Simulation summary

unsupported (001) nanosheet comprising 6 cationic layers of antipolar Pbca-ZrO2, indices referred to a 10.1 × 5.3 × 5.1 Å cell, clean surfaces, 2 Gd substituting for Zr and 1 O vacancy per 53 Å² surface cell, dopants in the second cation layer from the surface; r2SCAN on r2SCAN+rVV10 geometries (remark: not checked against measurements); solution energy (taking up bixbyite Gd2O3 and giving off monoclinic ZrO2): -0.318 eV per Gd; change on doping in the vacuum-level step (face near the dopants minus far face): 1.11 eV
a free-standing (111) film of 6 cation layers cut from monoclinic (P21/c) HfO2, bare, doped with 2 Gd for Hf and 1 O vacancy per 49 Å² cell, dopants in the middle layers; r2SCAN on r2SCAN+rVV10 geometries (remark: not checked against measurements); solution energy (taking up bixbyite Gd2O3 and giving off monoclinic HfO2): 0.741 eV per Gd; magnitude of the change on doping in the vacuum-level step: 0.24 eV
a free-standing (101) film of 6 cation layers cut from anatase (I41/amd) TiO2, 2×1 cell, bare, doped with 2 Gd for Ti and 1 O vacancy per 39 Å² cell, dopants in the middle layers; r2SCAN+rVV10 (remark: not checked against measurements); solution energy (taking up bixbyite Gd2O3 and giving off rutile TiO2): 0.952 eV per Gd; magnitude of the change on doping in the vacuum-level step: 0.26 eV